Computed values

| Crystal | Space group | Functional | Result |
|---|---|---|---|
| Ni2VGa | I4/mmm | r²SCAN | avg. Bader charge (Ni) -0.57 e; avg. Bader charge (V) 1.08 e; avg. Bader charge (Ga) 0.06 e |
| CsKBiF<sub>6</sub> | P-31c, no. 163 | r²SCAN | electric field gradient (EFG) V<sub>zz</sub> at cesium nuclei 1.14 ×10²¹ V/m²; Cs quadrupolar asymmetry parameter η<sub>Q</sub> 0.00; size of the Cs NMR quadrupolar coupling C<sub>Q</sub> 0.094 MHz; highest Cs NQR frequency 0.020 MHz; electric field gradient (EFG) V<sub>zz</sub> at potassium nuclei 1.77 ×10²¹ V/m²; K quadrupolar asymmetry parameter η<sub>Q</sub> 0.00 |
| HgSb<sub>2</sub>F<sub>12</sub> | P-1, no. 2 | r2SCAN+rVV10 | number of electrons in occupied 2p states per F atom 5.6; occupied F 2p band center relative to the valence band maximum -1.71 eV |
| V<sub>2</sub>WMn | P4/mmm, no. 123 | r²SCAN | Néel point 1610 K; T<sub>MF</sub> 2230 K; Curie–Weiss temperature -2980 K; bandwidth of spin-wave excitations 795 meV; spin-wave velocity v<sub>sw</sub> (maximum) 210 km s⁻¹; minimum magnon velocity v<sub>min</sub> 130 km s⁻¹ |
| CaCuPuS<sub>3</sub> | Cmcm, no. 63 | r²SCAN | 300 K effective density of valence-band states N<sub>V</sub> 5e+19 per cm³; valence-band separation E<sub>v1</sub> − E<sub>v2</sub> within the VBM spin channel 0.11 eV; splitting between the highest spin-up and highest spin-down valence states 1.03 eV |
| Cs2Tl2Se3 | C2/m | r2SCAN+rVV10 | conduction-band effective mass along b 0.29 m_e; m<sub>n</sub>* at 16° to the bc-plane normal 0.47 m_e; effective mass of electrons at an angle of 16° to the crystallographic c axis 1.9 m_e |
| C20H10ClN5OS | P-1 | r2SCAN+rVV10 | enthalpy of formation 0.02 eV atom⁻¹ |
| NiInHfTe<sub>3</sub> | P2<sub>1</sub>/m, no. 11 | r2SCAN+rVV10 | plasma frequency 1.96 eV; Fermi-surface rms average of v<sub>F</sub> 2.98 ×10⁵ m/s; ρ<sub>0λ</sub> product 41.0 ×10⁻¹⁶ Ω m²; minimum plasma frequency 1.21 eV; plasma frequency along the direction where it is highest 2.87 eV; ρ<sub>0λ</sub> along the best axis 19.4 ×10⁻¹⁶ Ω m² |